HCl(a) → Cl(a) + H(a) step on a tetragonal WSi2(112) slab with Si termination and a pre-existing F adlayer of 12.1 atoms per nm², 1.24 nm² surface supercell
functional: rev-vdW-DF2
remark: the layer has a lower arrangement that the search missed; the surface itself rearranges; the layer rearranges into a higher form than its reference, and a lower one may exist; the search may have missed a lower arrangement of the layer; may include a further rebuilding of the surface; the saddle is mainly another motion than the bond's breaking
length of the breaking Cl-H bond in the transition state: 1.31 Å
magnitude of the imaginary frequency at the transition state in the rigid-slab approximation: 69 cm-1
net Bader charge on the adsorbate in the activated complex: 0.03 e
zero-point energy correction to the forward activation energy: -0.01 eV